First-principles data

the reaction MoH((CH3)3CN)2Cl* → Mo((CH3)3CN)2Cl* + H* on Mo(110) was studied in rev-vdW-DF2 (remark: this method puts whole depositions too far uphill; a ligand is bound by another atom than usual), where its reaction energy with each species adsorbed separately equals 0.36 eV.
C2H2* dissociation to 2 CH* on Ru(0001) was studied in RPBE//rev-vdW-DF2 (remark: not checked against measurements), where its reaction energy with each species adsorbed separately equals -0.38 eV.